trigonal InAl3P3As (space group P3m1, #156)
functional: HSE06 hybrid DFT
computed minimum vertical band gap: 2.376 eV